DFT results

## layered hexagonal (held flat) ZnS with Cd on 8.33% of the cation sites, stress-free, one quasi-random Zn44Cd4S48 cell
DFT-LDA results
remark: not checked against measurements
lattice constant a: 3.937 Å
lattice constant c: 5.618 Å

## rs-Al0.75Sc0.25N with 8.33 cation% Ca and 8.33 cation% Zr, zero stress, one Al28Sc12Zr4Ca4N48 special quasirandom structure (SQS)
r²SCAN results
remark: not checked against measurements
lattice constant a: 4.314 Å

## Al-doped rocksalt ZnO with Al on 8.33% of cation sites and charge-compensating cation vacancies on 4.17%, zero stress, one Zn42Al4O48 special quasirandom structure (SQS)
GGA-PBEsol results
lattice constant a: 4.241 Å

## flat-constrained layered hexagonal ZnO with 4.17% Se substitution on the anion sublattice, σ = 0, Zn48O46Se2 supercell
GGA-PBEsol results
remark: not checked against measurements
lattice constant a: 3.426 Å
lattice constant c: 4.607 Å

## calcium and hafnium co-doped AlN, hexagonal BN-like polymorph with planarity enforced, 16.7% and 16.7% of cation sites respectively, film constrained in plane to the (0001) net of the wurtzite phase, equibiaxial strain +3%, alloy modeled by one Al32Ca8Hf8N48 SQS
r²SCAN+rVV10 results
remark: not checked against measurements
lattice constant a: 3.397 Å
lattice constant c: 4.492 Å

## HfO2 (polar orthorhombic, No. 29) doped with Si and Ti on 6.25% and 6.25% of the cation sites respectively, zero stress, one Hf28Si2Ti2O64 special quasirandom structure (SQS)
DFT-LDA results
remark: not checked against measurements; the polar phase is strongly distorted
lattice constant a: 5.218 Å
lattice constant b: 4.934 Å
lattice constant c: 4.970 Å

## HfO2 (polar orthorhombic, No. 29) doped with Sc and P on 3.12% and 3.12% of the cation sites respectively, zero stress, one Hf30ScPO64 special quasirandom structure (SQS)
HSE results
remark: not checked against measurements
lattice constant a: 5.256 Å
lattice constant b: 5.034 Å
lattice constant c: 5.070 Å

## layered hexagonal (held flat) GaN with Ca on 16.7% of the cation sites and Sn on 16.7% of the cation sites, stress-free, one quasi-random Ga32Ca8Sn8N48 cell
GGA-PBEsol results
remark: not checked against measurements
lattice constant a: 3.497 Å
lattice constant c: 4.698 Å